Cu1 Ni4 Sc1 in F-43m, cubic; HISS; N(E) within ~0.2 eV of EF 0.402 states/eV per atom
NbPd6Sb in P4/mmm; TASK; N(E) within ~0.2 eV of EF 0.516 states/eV per atom
CaZnSn in P4/nmm; LDA; N(E) within ~0.2 eV of EF 0.215 states/eV per atom
N3 Sc4 in Pm-3m, cubic; PBEsol; N(E) within ~0.2 eV of EF 0.483 states/eV per atom; Hill-averaged shear modulus GH 131.9 GPa; E_VRH 316.2 GPa; C11 358.2 GPa; C12 82.84 GPa; C44 128.3 GPa
2H-TaSe2 in P63/mmc, +1.6% uniaxial strain along [1-100], other dimensions held; rVV10; N(E) within ~0.2 eV of EF 0.877 states/eV per atom; strain energy per atom 2.582 meV per atom; stress along the uniaxial loading direction (positive for tension) 2.222 GPa
Au1 Nb1 Ti1 in P-3m1, trigonal; r2SCAN+rVV10; N(E) within ~0.2 eV of EF 0.635 states/eV per atom
Ag2 Al4 Mo1 Nb1 in P-4m2, tetragonal, fixed NbMoCu2Al4 cell; r2SCAN+SOC; N(E) within ~0.2 eV of EF 0.579 states/eV per atom
Ti1 W3 in Pmm2, orthorhombic, fixed W3Mo cell; r2SCAN+rVV10+SOC (remark: doubtful); N(E) within ~0.2 eV of EF 0.809 states/eV per atom
Ba1 Mg1 Pt2 Si1 in I-4m2, tetragonal; HSE06; N(E) within ~0.2 eV of EF 0.460 states/eV per atom
Ag1 Pt6 Sb1 in Fm-3m, cubic, fixed Pt6CuSb cell; HSE06; N(E) within ~0.2 eV of EF 0.463 states/eV per atom
Cd1 La1 Zn4 in P4/mmm, tetragonal; r2SCAN; N(E) within ~0.2 eV of EF 0.378 states/eV per atom
HfGe2 in Cmcm, -4.5% biaxial strain in the (010) plane; LDA; N(E) within ~0.2 eV of EF 0.295 states/eV per atom; strain energy per atom 63.64 meV per atom; half-trace of the in-plane stress tensor (compression negative) -14.32 GPa
Co1 Hf1 Ni1 Si3 in R3m, rhombohedral, (0001) biaxial strain, ε = +1%; LDA; N(E) within ~0.2 eV of EF 0.371 states/eV per atom; strain energy per atom 2.227 meV per atom; half-trace of the in-plane stress tensor (compression negative) 2.668 GPa
ordered YTe0.5S0.5 in R3m, rhombohedral; r2SCAN; N(E) within ~0.2 eV of EF 0.176 states/eV per atom; average Fermi velocity 3.263 10⁵ m/s; Hill-averaged shear modulus GH 48.96 GPa; E_VRH 121.8 GPa; C11 131.0 GPa; C12 42.54 GPa
Cr2InB2 in Cmmm; AM05; N(E) within ~0.2 eV of EF 0.725 states/eV per atom
In1 Pd1 Sn1 in P63mc, hexagonal; HSE06; N(E) within ~0.2 eV of EF 0.296 states/eV per atom